DFT results

crystal  symmetry  theory  remark  K0 [GPa]
LiSePS  Pm  DFT (r2SCAN)  -  32
LiHgSeI  R3m  PET-OMat-S (machine-learned potential)  -  25
Ba₂AuCu₂ intermetallic  R3̄m  PET-MAD-S 1.6 (machine-learned potential)  -  22
strontium platinum gold nitride (Sr₂PtAuN)  P4/mmm  DFT (PBEsol)  -  76
LuZn₂In intermetallic  Fm3̄m  DFT (PBEsol)  -  73
ordered Ta₀.₅Nb₀.₅As₂  Cm  MACE-MPA-0 (machine-learned potential)  -  144
Zr₂PdAl₃ intermetallic  R3̄m  DFT (PBEsol)  -  135
barium magnesium phosphide (BaMg₂P₂)  Fddd  PET-OMAD-S (machine-learned potential)  -  50
gold rhodium oxide (AuRhO₂)  P6₃/mmc  hybrid DFT (HSE06)  -  193
AuInSn  F-43m  PET-OMAD-S (machine-learned potential)  -  67
Mo₂Co₃Pt intermetallic  P6̄m2  DFT (PBEsol)  -  254
SrLaCuIn intermetallic  F4̄3m  PET-MAD-S 1.6 (machine-learned potential)  -  40
ordered YNi₂Sn₀.₅Si₁.₅  Amm2  DFT (PBEsol)  -  135
PtIrCu₂ intermetallic  Fm3̄m  MACE-MPA-0 (machine-learned potential)  -  209
strontium gallium niobium oxide (Sr₂GaNbO₆)  I4/m  PET-OMAD-S (machine-learned potential)  doubtful: the cell is unstable against strain in DFT  164
ordered Ga₀.₄Al₀.₆As₀.₆Sb₀.₄  Imm2  MACE-MPA-0+D3(BJ) (machine-learned potential)  -  69
Ag₂SnSeSTe  Cc  DFT (PBEsol)  -  50
CaPtO3  Cmcm  DFT (r2SCAN)  -  170
ordered Ga₀.₆₂₅Al₀.₃₇₅Sb₀.₈₇₅As₀.₁₂₅  Pm  PET-OMAD-S (machine-learned potential)  -  51
CoPtGe₂Si₂  R3̄m  DFT (PBEsol)  -  154
Mg2Cd2Se3S  Imm2  PET-OMAD-S (machine-learned potential)  -  68
TaVIn  Imma  DFT (PBEsol)  -  169
Hf3MoCN3  Pm-3m  MACE-MPA-0 (machine-learned potential)  -  286
CuHg2AlTe4  I-42m  DFT (LDA)  -  61
CaCdCu intermetallic  P4/nmm  DFT (PBEsol)  -  49
Sr3As2P  P-62m  PET-OMAD-S (machine-learned potential)  -  43
PbSi₃Ge₄  P3m1  PET-OMat-S (machine-learned potential)  -  57
Mg₂AuCu₃ intermetallic  R3̄m  SevenNet-0 (machine-learned potential)  -  100
Ir2Pt  Immm  DFT (r2SCAN)  -  340
ScHfRuCo  F-43m  MACE-MPA-0 (machine-learned potential)  -  155
AgZr6Sn  P-6m2  DFT (PBEsol)  -  109
indium gallium aluminum phosphide (InGaAlP₃)  Pmm2  PET-OMat-S (machine-learned potential)  -  71